DFT results

orthorhombic Hg₂SiO₄ (space group Fddd), silicon-site aluminum (AlSi), 1 in 4 | PBE+D3(BJ) (remark: doubtful) | net spin moment of the cell: 0.326 μB | largest spin moment on one atom: 0.029 μB
monoclinic AlGaO₃, aluminum-site zinc (ZnAl), 25% Zn | DFT (PBEsol) | net spin moment of the cell: 1 μB | largest spin moment on one atom: 0.217 μB
InAl5P6 (space group P3m1), neutral Al vacancy (site 1 of 5), 48-atom cell | HSE06 hybrid DFT (remark: doubtful) | net spin moment of the cell: 0.500 μB | largest spin moment on one atom: 0.082 μB
W2Mo2S5Se3 (space group P3m1), Sb substituting for W (site 1 of 2), 1 in 6 | DFT-LDA (remark: doubtful) | net spin moment of the cell: 0.001 μB | largest spin moment on one atom: 0.000 μB